Simulation summary

r²SCAN gives TiVPt6 (P4/mmm) an electronic DOS in a window of about ±0.4 eV centered on the Fermi energy of 0.647 states/eV per atom, an electron spin polarization in an energy window around E_F of 45.11 % and a maximum local spin moment of 1.769 μ_B.

rMS-RPBEl gives a neutral Sc vacancy in ScPt3Al2 (P63/mmc) (48-atom cell) an electronic DOS in a window of about ±0.4 eV centered on the Fermi energy of 0.308 states/eV per atom.

BEEF-vdW gives Au at the Zn position (Au_Zn) in BaZnGe3 (I4mm) (1/5 substitution) an electronic DOS in a window of about ±0.4 eV centered on the Fermi energy of 0.323 states/eV per atom.

PBEsol predicts that a neutral vacant Pt site (Va_Pt) in PtNiCuAl3 (P3m1) (calculated in a cell of 36 atoms) has an electronic DOS in a window of about ±0.4 eV centered on the Fermi energy of 0.274 states/eV per atom.

HSEsol gives Bi at the S position (Bi_S) (next to 1 Mo and 2 Ti) in TiMo3S2Se6 (Cm) (1/4 substitution) an electronic DOS in a window of about ±0.4 eV centered on the Fermi energy of 0.210 states/eV per atom.

optB86b-vdW predicts that Pb at the As position (Pb_As) in BaScAs (P4/nmm) (1/8 substitution) has an electronic DOS in a window of about ±0.4 eV centered on the Fermi energy of 1.101 states/eV per atom.

HSE06 gives Ca2YAg (P4mm) an electronic DOS in a window of about ±0.4 eV centered on the Fermi energy of 0.815 states/eV per atom.

HSE06 gives Ti2PtGe2 (P4/mbm) an electronic DOS in a window of about ±0.4 eV centered on the Fermi energy of 0.442 states/eV per atom, a G_VRH of 80.79 GPa, a Hill Young's modulus E_H of 209.1 GPa, an elastic stiffness constant C11 of 286.9 GPa, an elastic stiffness constant C12 of 136.2 GPa and an elastic stiffness constant C13 of 123.0 GPa.